We ran r2SCAN on AlPtSc4 in F-43m and found that its bulk modulus is 85 GPa.